First-principles data

Within DFT (r2SCAN), Y2CoNi4Ge3 (P-4m2) (remark: doubtful) is found to have a magnetization M of 0.24 μB/atom. Within MACE-MPA-0 (machine-learned potential), Mg$_{2}$YAsO$_{6}$ (R3) (R3 order with 23% unlike pairs) is found to have an average volume per atom of 11.1 A^3/atom.